Simulation summary

Compound, Space group, Method, Result, experimental value
LuCuSb2, "P4/nmm, tetragonal", r²SCAN, density 9.07 g/cm³; energy above competing phases 38 meV/atom; states at Fermi level 0.29 per eV per atom, -
tetragonal MoO2, -, r2SCAN+U, energy of formation -2.1 eV/atom, "formation enthalpy = -1.879 eV/atom (tetragonal, TiO2 type, 298 K)"